DFT results

Compound  Space group  System  Theory  Result
cubic Li9NTe3  Pm-3m  -  hybrid DFT (HSE06)  calculated Eg^dir 2.686 eV; median of the optical transition energies 6.112 eV
monoclinic BaSrZr2As4O16  C2/m  +3.6% shear, axes [010] and [001]  DFT (r2SCAN)  calculated bandgap 4.25 eV